Computed values

Calculations on the reaction SiH3SiH* → SiH3* + SiH* on Si-terminated TiSi(210) (axes b < c < a) with rev-vdW-DF2 (remark: this method missed its lab check) yield an ETS − EIS, with the adsorbed reactant as initial state of 0.35 eV.
With RPBE//rev-vdW-DF2, we obtain for SiClF(ads) → SiF(ads) + Cl(ads) on Si-terminated tetragonal MoSi2(112) an ETS − EIS, with the adsorbed reactant as initial state of 0.34 eV.
With optB88-vdW//rev-vdW-DF2, we obtain for splitting of Mo(CH2CHCHCH2)2* into co-products Mo(CH2CHCHCH2)* and CH2CHCHCH2* on the (110) face of molybdenum (remark: the same calculation in rev-vdW-DF2 missed its lab check; the barrier may be too low, as DFT didn't follow the whole path; the barrier may be far too high, as the path may not begin at the reactant's lowest pose) an ETS − EIS, with the adsorbed reactant as initial state of 1.05 eV.
With optB88-vdW//rev-vdW-DF2, we obtain for CHOH* → HCO* + H* on the Si-terminated Mo3Si(110) surface (remark: the same calculation in rev-vdW-DF2 missed its lab check) an ETS − EIS, with the adsorbed reactant as initial state of 0.68 eV.
With optB88-vdW//rev-vdW-DF2, we obtain for dissociation of cyclic CH(SiCl)CHCHCHCH* into (Cp)* + SiCl* on Si-terminated NiSi2(111) (remark: the same calculation in rev-vdW-DF2 missed its lab check) an ETS − EIS, with the adsorbed reactant as initial state of 0.70 eV.
With rev-vdW-DF2, we obtain for scission of CH2CHCH* into CHCHCH* and H* on Si-terminated MnP-type RhSi(011) (cell axes ordered b < a < c) (remark: this method missed its lab check) an ETS − EIS, with the adsorbed reactant as initial state of 0.70 eV.
With optB88-vdW//rev-vdW-DF2, we obtain for the reaction Ti(CH3NCH2)(N(CH3)2)2(Cp)* → Ti(N(CH3)2)2(Cp)* + CH3NCH2* on Si-terminated C54-TiSi2(111) (remark: the same calculation in rev-vdW-DF2 missed its lab check) an ETS − EIS, with the adsorbed reactant as initial state of 1.59 eV.
With r2SCAN+rVV10//rev-vdW-DF2, we obtain for SiClI* dissociation to SiI* + Cl* on Si-terminated IrSi(011) (cell axes ordered b < a < c) (remark: the same calculation in rev-vdW-DF2 missed its lab check) an ETS − EIS, with the adsorbed reactant as initial state of 0.49 eV.
With rev-vdW-DF2, we obtain for dissociation of adsorbed cyclo[CCCH2CHCHCHCH2CH] into cyclo[CCCH2CHCHCCH2CH]* and H* on Rh(111) (remark: this method missed its lab check) an ETS − EIS, with the adsorbed reactant as initial state of 0.58 eV.
With r2SCAN+rVV10//rev-vdW-DF2, we obtain for the reaction AlH2(Cp)* → AlH(Cp)* + H* on Al-terminated θ-CuAl2(001) (remark: the same calculation in rev-vdW-DF2 missed its lab check; the saddle is mainly another motion than the bond's breaking) an ETS − EIS, with the adsorbed reactant as initial state of 0.71 eV and a transition-state energy relative to the gas-phase reactant of -1.31 eV.
With optB88-vdW//rev-vdW-DF2, we obtain for the reaction CH3C(C)(CH3)NH2* → CH3C(C)CH3* + NH2* on Ru(0001) (remark: the same calculation in rev-vdW-DF2 missed its lab check) an ETS − EIS, with the adsorbed reactant as initial state of 0.95 eV.
Calculations on CH3OH* → CH3O* + H* on Al/Co-terminated CoAl(110) with optB88-vdW//rev-vdW-DF2 (remark: the same calculation in rev-vdW-DF2 missed its lab check) yield an ETS − EIS, with the adsorbed reactant as initial state of 0.49 eV and a transition-state energy relative to the gas-phase reactant of -0.17 eV.
Calculations on *CH3C(CH)NCCH3 → *CH3C(CH)N + *CH3C on the Si-terminated (111) facet of CoSi2 with optB88-vdW//rev-vdW-DF2 (remark: the same calculation in rev-vdW-DF2 missed its lab check) yield an ETS − EIS, with the adsorbed reactant as initial state of 0.87 eV.
Calculations on the surface reaction Mo(NH2)F5(ads) → Mo(NH2)F4(ads) + F(ads) on the Mo/N-terminated (001) plane of β-Mo2N with rev-vdW-DF2 (remark: this method missed its lab check) yield an ETS − EIS, with the adsorbed reactant as initial state of 0.22 eV.
With r2SCAN+rVV10//rev-vdW-DF2, we obtain for the reaction TiCpCl2* → TiCl2* + (Cp)* on N/Ti-terminated TiN(100) (remark: the same calculation in rev-vdW-DF2 missed its lab check; DFT didn't follow the whole path) an ETS − EIS, with the adsorbed reactant as initial state of 1.17 eV.
With optB88-vdW//rev-vdW-DF2, we obtain for the surface reaction CH3C* → CH2C* + H* on the Al-terminated γ-TiAl(110) surface (remark: the same calculation in rev-vdW-DF2 missed its lab check) an ETS − EIS, with the adsorbed reactant as initial state of 0.93 eV.